Calculated properties

compound & space group & method & density of states within about 0.2 eV of the Fermi energy [states/eV per atom] & spin polarisation of the electronic states near the Fermi level [%] & G$_H$ [GPa] & Hill-averaged Young's modulus [GPa] & elastic stiffness c11 [GPa] & elastic stiffness c12 [GPa] \\
\hline
V3S5Se & P3m1 & rVV10 & 0.466 & -62.91 & 27.17 & 68.78 & 161.4 & 51.48 \\